{"compound": "ScPd2Pt5", "space_group": "I4/mmm", "method": "r²SCAN", "first-neighbor distance r(Pd–Pt) [angstrom]": 2.77, "NN Pt–Pt separation [angstrom]": 2.79, "first-neighbor distance r(Sc–Pt) [angstrom]": 2.79}
{"compound": "RbSrCdBr5", "space_group": "C2/c, #15", "method": "r²SCAN+rVV10", "first-neighbor distance r(Cd–Br) [angstrom]": 2.60, "first-neighbor distance r(Sr–Br) [angstrom]": 2.92, "first-neighbor distance r(Rb–Br) [angstrom]": 3.32}
{"compound": "MoNi6Ga", "space_group": "P4/mmm, #123", "method": "r²SCAN", "first-neighbor distance r(Mo–Ni) [angstrom]": 2.52, "first-neighbor distance r(Ni–Ga) [angstrom]": 2.52, "NN Ni–Ni separation [angstrom]": 2.52}
{"compound": "Sr2CdO2Br2", "space_group": "C2/m, #12", "method": "r²SCAN", "first-neighbor distance r(Cd–O) [angstrom]": 2.03, "first-neighbor distance r(Sr–O) [angstrom]": 2.40, "first-neighbor distance r(Cd–Br) [angstrom]": 3.15}
{"compound": "Ca2TaWO6", "space_group": "R3, #146", "method": "r²SCAN+U", "first-neighbor distance r(Ta–O) [angstrom]": 1.97, "first-neighbor distance r(W–O) [angstrom]": 2.10, "first-neighbor distance r(Ca–O) [angstrom]": 2.31}
{"compound": "NbPd12Zn3", "space_group": "P4/mmm, #123", "method": "r²SCAN", "first-neighbor distance r(Pd–Zn) [angstrom]": 2.70, "NN Pd–Pd separation [angstrom]": 2.74, "first-neighbor distance r(Nb–Pd) [angstrom]": 2.75}
{"compound": "La4IrS3", "space_group": "Cmmm, #65", "method": "r²SCAN+rVV10", "first-neighbor distance r(La–Ir) [angstrom]": 2.84, "first-neighbor distance r(La–S) [angstrom]": 2.94}
{"compound": "Li3SmY2Se6", "space_group": "C2/m, #12", "method": "r²SCAN", "first-neighbor distance r(Li–Se) [angstrom]": 2.82, "first-neighbor distance r(Y–Se) [angstrom]": 2.86, "first-neighbor distance r(Sm–Se) [angstrom]": 2.90}
{"compound": "Ba2PtCmO6", "space_group": "Fm-3m, #225", "method": "r²SCAN", "first-neighbor distance r(Pt–O) [angstrom]": 2.00, "nearest-neighbour distance d(Cm–O) [angstrom]": 2.22, "first-neighbor distance r(Ba–O) [angstrom]": 2.99}
{"compound": "Hf2Rh2BiAs", "space_group": "Pm", "method": "r²SCAN", "first-neighbor distance r(Hf–Rh) [angstrom]": 2.56, "first-neighbor distance r(Rh–As) [angstrom]": 2.60, "first-neighbor distance r(Rh–Bi) [angstrom]": 2.70}
{"compound": "Ca2Ni3CuSi4", "space_group": "P-4m2, #115", "method": "r²SCAN", "first-neighbor distance r(Ni–Si) [angstrom]": 2.32, "first-neighbor distance r(Cu–Si) [angstrom]": 2.35, "first-neighbor distance r(Ca–Si) [angstrom]": 3.04}
{"compound": "Ti3NiRh2", "space_group": "P4/mmm", "method": "r²SCAN", "first-neighbor distance r(Ti–Ni) [angstrom]": 2.59, "first-neighbor distance r(Ti–Rh) [angstrom]": 2.68}